Computed values

Compound  System  Method  Remark  Shortest distance from the molecule's H to the surface's Ti [Å]  Height of the precursor's Ru above the undisturbed layer's top heavy atom [Å]  Net Bader charge of the adsorbed molecule [e]
bare TiN(100) slab  bis(ethylcyclopentadienyl)ruthenium adsorbed on a full inhibitor layer of hexamethyldisilazane (bound by SiMe3(NHSiMe3) → Si2C6H18N* + ½ H2; 1.7 per nm²), A = 1.78 nm² per cell  r2SCAN+rVV10  its electronic state is in doubt  2.71  1.7  -0.01